Computed values

When the first intermediate in the aqueous cleavage of the Ga-O bond of Ga(OH)2(H2O)-OIn(OH)2(H2O) (a cluster model of an oxide of In, Ga, Zn or Sn, such as IGZO or ITO) by HF with H3O⁺ (3 further explicit waters, etchant at 1 mol/L, its parts already together, a path on which the metal first binds the new group; at this point: with the bond whole and a new group other than water on the metal) is calculated with B3LYP-D4/C-PCM, the Ga-O distance (bond to the leaving group) is 1.885 Å, the Ga-F distance (new bond) is 1.820 Å and the angle between the new bond and the bond to the leaving group is 109 degrees.

We ran PBE0-D3(BJ)/SMD//B3LYP-D4 on H3PO4 attack on a SiF3-OSi(OH)3 cluster representing SiO2 with Si–O bond rupture in aqueous medium (3 additional explicit H₂O, etchant at 1 mol L⁻¹, alternative pathway (associative) rather than the lowest found) (remark: this method missed its lab check) and found that its Gibbs energy barrier at 25 °C (largest rise from the reactants or any minimum reached first) is 60.2 kJ/mol.

We ran DD-PBE0 on HSE06 geometries on Cu on Zn's site next to a vacancy of Zn in wurtzite ZnO [P63mc] (charge 0, spin 3/2, about C1 symmetry, nucleus: Cu with 4 O at 1.82 to 1.94 Å, part of the defect and with the most spin) (remark: transition-metal guests' couplings missed their lab check; sensitive to the k-mesh; much of the isotropic part may be the PAW potential's error; rough, as it's sensitive to the k-mesh; the orbital term is left out, and may be large) and found that its isotropic ⁶³Cu hyperfine coupling a is -161 MHz.

We ran HSE06 on r2SCAN geometries on a Zn atom (bonded to 4 O at 1.95 to 2.17 Å) in a-In–Ga–Zn–O with cation ratio In:Ga:Zn = 1:1:2 (melt-quench model no. 6, without defects) (remark: such values missed their lab check; a learned potential made the glass) and found that its quadrupole coupling C_Q of ⁶⁷Zn is 30.7 MHz.

We ran PBE0-D3(BJ)//ωB97X-D3(BJ) on the gas-phase dissociative ionization e⁻ + Si(nPr)(OMe) → Si(nPr)⁺ + OCH3 + 2 e⁻ (remark: not checked against measurements) and found that its thermochemical threshold energy at 0 K is 11.08 eV.

We ran HISS on N on O's site in amorphous In-Ga-Zn oxide (In:Ga:Zn = 2:2:1) (remark: a learned potential made the glass; not checked against measurements, and a related check on crystals missed) and found that its standard deviation over sites of the transition level (+1/-1) is 0.24 eV and its standard deviation over sites of the transition level above valence band (+1/-1) is 0.24 eV.

When a C dangling bond (backed by three Si) with added H near the interface of SiO2 on the polar faces of 4H-SiC (model 2) (0.9 Å into the 4H-SiC from interface 2, the C face, (000-1), of 4H-SiC against SiO2) is calculated with HSE06 (remark: one site in one model; a lower structure may be missing; this method missed its lab check), the passivation reaction energy (negative if exothermic) exchanging atoms with H2 molecules (Fermi level at mid-gap of 4H-SiC) is -2.16 eV.

We ran rev-vdW-DF2 on the decomposition of chemisorbed or physisorbed PF3 to surface-bound PF2 and F on Al/Ir-terminated IrAl(110) (remark: not checked against measurements) and found that its reaction energy (each species adsorbed separately) is -0.13 eV.

When a-InGaZnO4 (cooling rate 3 K/ps) (defect-free) is calculated with r²SCAN (remark: such values missed their lab check, which had only other elements; a learned potential made the glass), the mean size of the quadrupole coupling C_Q of ¹¹⁵In (mean over 7 quenched samples) is 208 MHz, the mean size of the quadrupole coupling C_Q of ¹¹⁵In (lowest of 7 quenched samples) is 181 MHz, the mean size of the quadrupole coupling C_Q of ¹¹⁵In (highest of 7 quenched samples) is 227 MHz and the scatter (1σ) of the mean size of the quadrupole coupling C_Q of ¹¹⁵In (over 7 quenched samples) is 14 MHz.

When the P-B pair (P_Si–B_Si) in low quartz (silicon dioxide) (charge +1, spin 1/2, about C1 symmetry, nucleus: O with 2 Si at 1.59 to 1.62 Å, 2.64 Å from the atom with the most spin) is calculated with r2SCAN on HSE06 geometries, the quadrupole coupling eQVzz/h of ¹⁷O is -5.26 MHz and the net spin on the atom (in its Voronoi cell) is 0.043 electrons.

When GaMe3 adsorbed on hydroxylated monoclinic HfO2(-111), with 2.3 terminal OH and 2.3 bridging OH per nm² (molecularly adsorbed at 0.76 per nm²) is calculated with r2SCAN+rVV10, the net Bader charge on the adsorbate is -0.04 e and the vacuum level shift on adsorption is 0.19 eV.

We ran harmonic transition-state theory on r2SCAN+rVV10//rev-vdW-DF2 on the reaction Ni(CH3N(CH2)CH2CH(CH3)O)(dmap)* → Ni(dmap)* + CH3N(CH2)CH2CH(CH3)O* on Ni-terminated δ-Ni2Si(100) (axes b < a < c) (dmap: 1-dimethylamino-2-propoxide) (remark: the same calculation in rev-vdW-DF2 missed its lab check on barriers; the saddle has no imaginary mode on a rigid slab) and found that its log10 of the forward rate constant in s⁻¹ (200 °C) is 3.5, its log10 of the forward rate constant in s⁻¹ (300 °C) is 5.2, its log10 of the forward rate constant in s⁻¹ (400 °C) is 6.4 and its log10 of the backward rate constant in s⁻¹ (300 °C, per site at unit coverages) is -1.6.

When a free-standing 0.42 nm diameter [111] nanowire of Mo3Al [Pm-3n] (8 atoms per repeat, as Al2Mo6, 300 K, current along the wire) is calculated with PBEsol on rescaled r2SCAN geometries (remark: not checked against measurements; partly reconstructed from the ideal cut; functionals differ widely on its moments; its moments gain little, and may vanish with more k-points; very sensitive to the Fermi level), the ballistic conductance is 0.618 G₀, the ballistic conductance per cross-sectional area is 0.343 ×10¹⁵ S/m², the ratio to the bulk's ballistic conductance per area is 0.690, the ratio to the bulk's conductivity (at the same constant relaxation time) is 0.246 and the share of the ballistic conductance in the better-conducting spin channel is 80 %.

When the dissociation of adsorbed Si3H8 into adsorbed SiH3SiH2 and SiH3 on the Si-terminated NiSi2(111) surface is calculated with harmonic transition-state theory on RPBE//rev-vdW-DF2 (remark: the reactant is unbound in this method, so this means little), the log10 of the forward rate constant in s⁻¹ (200 °C) is 1.2, the log10 of the forward rate constant in s⁻¹ (300 °C) is 3.1 and the log10 of the forward rate constant in s⁻¹ (400 °C) is 4.4.

We ran DD-r2SCAN + one-dimensional multiphonon theory with HSE06 coupling on the Co interstitial (Co_i) in 4H-silicon carbide (N↑ − N↓ equivalent to 2 μB at q = +1 and 1 μB at q = 0, higher-lying local minimum at q = +1) (remark: one charge is never the lowest (negative U); from an extrapolated curve; other routes probably dominate; such values missed their lab check badly, and real capture can be far faster) and found that its direct multiphonon capture cross-section at 300 K (electron capture at charge +1) is 1.6e-22 cm² and its direct multiphonon capture cross-section at 300 K (hole capture at charge 0) is 1.2e-20 cm².

When Cl at the asymmetric 82° grain boundary (-1 3 -2)/(-1 0 1) in C54 TiSi2 (lowest arrangement found, 4.97 solute atoms per nm², with a the shortest axis and c the longest) is calculated with RPBE (remark: not checked against measurements; the solute changed the boundary's structure; a lower structure may exist), the segregation energy from its most stable site in bulk TiSi2 (negative if bound) (mean per solute atom) is -3.74 eV.

When W(CO)6 adsorbed on bare NiSi(010), in the setting Pnma, whose b is the shortest axis (coverage 0.89 per nm², intact) is calculated with r2SCAN+rVV10 (remark: not checked against measurements; the thin slab distorts; the surface is metastable, as it has a lower form; a bond of the surface opens), the adsorption energy (negative if bound) is -1.85 eV.

We ran r2SCAN+rVV10 on initially bare rutile-phase TiO2(110) with O replaced by Cl (2 Cl per O) at an areal density of 3.5 O nm⁻² (A = 1.15 nm² per surface cell) (remark: from a provisional projection; sensitive to the slab's thickness) and found that its mean ICOHP of the intact back bonds to O before the modification (surface Ti bonded to 1 Cl of the added atoms) is -4.24 eV and its mean ICOHP of the intact back bonds to O after the modification (surface Ti bonded to 1 Cl of the added atoms) is -4.03 eV.

We ran r2SCAN-D4//ωB97X-D3(BJ) on the gas-phase dissociative electron attachment e⁻ + HfF(NH3) → Hf(NH3) + F⁻ (remark: not checked against measurements) and found that its thermochemical threshold energy at 0 K is 3.89 eV.

We ran ωB97M-V/SMD//B3LYP-D4 on the aqueous HF etch step on SiN_x (cage cluster Si4(NH)6, Si-N bond broken at corner Si(OH)-NH, other corners H-passivated) (3 additional explicit water molecules, 1 M etchant, associative mechanism) (remark: this method missed its lab check) and found that its electronic energy of the reactant complex relative to the separated reactants is -71.8 kJ/mol, its electronic energy of the first transition state relative to the separated reactants (Si-F forms) is -53.6 kJ/mol, its electronic energy of the intermediate relative to the separated reactants (adduct) is -109.7 kJ/mol, its electronic energy of the second transition state relative to the separated reactants (Si-N breaks) is -100.4 kJ/mol and its electronic energy of the product complex relative to the separated reactants is -165.0 kJ/mol.

We ran HSE06 (partly with r2SCAN force constants) + T-matrix and Boltzmann transport on a vacancy on P's site in zinc-blende AlP [F-43m] (charge +1, no free-carrier scattering, 1e20 defects/cm³) (remark: the same calculation in r2SCAN missed its lab check on dopants that give free carriers; the defect's scattering is probably a little low; a lower structure may have been missed; this charge state may not be the stable one; rough, as an atom is too loosely held to be harmonic) and found that its reduction of the lattice thermal conductivity at 300 K is 68 % and its added thermal resistivity at 300 K is 20 m K/kW.

We ran ωB97M-V without VV10//ωB97X-D3(BJ) on gaseous SnMe3(NEt2) (name: (diethylamido)trimethyltin) and found that its dipole moment is 0.59 D.

When Co interstitial in a-Al2O3 (q = +1, average of the lowest-energy sites of the cells) is calculated with r²SCAN (remark: this method missed its lab check; a learned potential made the glass), the distance from Co to its nearest atom is 1.95 Å.

When the reaction As (second layer) + Si (top layer) → As (top layer) + Si (second layer) (direct exchange between the top two layers; the two bonded atoms swap places directly, with no adatom or vacancy to help) on clean strained Si(001)-(2×1), ε∥ = +3.0% (lateral cell area of 2.51 nm²) is calculated with r2SCAN+rVV10 (remark: a bare dimer is flat rather than buckled in some state; a structure isn't fully relaxed; its electronic state is in doubt; on this stretched face a flat dimer may be lower), the zero-point correction to the activation barrier is -0.02 eV and the zero-point correction to the reaction energy is 0.02 eV.